compound & space group & method & remark & ΔE$_{mix}$ vs. Cm In$_{5}$GaN$_{2}$As$_{4}$ and Cm Al$_{5}$GaN$_{2}$As$_{4}$ [meV atom⁻¹] \\
\hline
monoclinic Al$_{4}$InGaN$_{2}$As$_{4}$ & Cm & r2SCAN & doubtful: the cell and its end members may not have kept one structure & 27.13 \\